{"formula": "unsupported (110) nanosheet comprising 8 cationic layers of m-Hf0.5Zr0.5O2 (P21/c)", "case": "alternating Hf and Zr planes, 3 O adsorbed as peroxide on each surface per 38 Å² cell", "xc": "r2SCAN+rVV10", "remark": "not checked against measurements", "Δd_7,8/d_bulk (cation layers counted from the higher-vacuum-level face) [%]": -8.7}